Simulation summary

crystal, space group, case, functional, remark, result, measured
monoclinic LuS6ScY2, "C2/m, #12", -, DFT-HSE06, -, calculated min. direct gap 1.864 eV, -
monoclinic MoO5Zn2, "C2, #5", -, DFT-HSE06, -, calculated min. direct gap 3.491 eV, -
trigonal Br2Fr3H, "P-3m1, #164", -, HSEsol, -, calculated min. direct gap 3.789 eV; isotropic shear modulus μ (Hill approximation) 5.38 GPa; VRH Young's modulus 13.78 GPa; C11 15.93 GPa; C12 6.29 GPa; C13 8.53 GPa, -
triclinic C32H16B2Co2O8, "P-1, #2", "ε = +3.6% along [100], all other strain components zero", DFT-HSE06, -, calculated min. direct gap 2.744 eV, -
cotunnite HfO2, Pnma, "+3% biaxial strain in the (001) plane, other dimensions held", DFT-HSE06, -, calculated min. direct gap 4.959 eV, unstrained HfO2 (phase not stated): smallest direct gap 5.9 eV
trigonal TeTl2, "P-3m1, #164", ε_biax = +1.5% in the (0001) plane, DFT-PBEsol, doubtful: the gap is so narrow that the bands may be crossed or inverted, calculated min. direct gap 0.588 eV, -
hexagonal CsTe4TlY2, "P-6m2, #187", ε_biax = +2.4% in the (0001) plane, AM05, -, calculated min. direct gap 1.839 eV, -
orthorhombic CaPbSr, "Pnma, #62", shear strain of +1.2% between the [010] and [001] directions, DFT-HSE06, -, calculated min. direct gap 0.660 eV, -